Simulation summary

Formula, Symmetry, Functional, Remark, Energy of formation [eV/atom], experiment
KAg3ZrSe4, P-43m, LAK, doubtful: it includes the strain energy of another functional's geometry, -0.88, -
SrPbSSe, "R3m, #160", DFT (PBEsol), -, -1.32, -
MgWO4, "P21/c, #14", GAM, -, -2.08, MgWO4 (P2/c): formation enthalpy = -1515.1 kJ/mol (298 K)
Ir2Ga3, "P-3m1, #164", BEEF-vdW, -, -0.33, -